r²SCAN+rVV10 run on BNH [No. 8] finished: formation energy per atom = -0.84 eV atom⁻¹
Boltzmann equation in r²SCAN run on TlMoF4 [No. 14], temperature: 300 finished: r2SCAN average phonon linewidth-to-frequency ratio at 300 K = 7.2 %, relative coherence contribution to the lattice thermal conductivity at 300 K (r2SCAN) = 65 %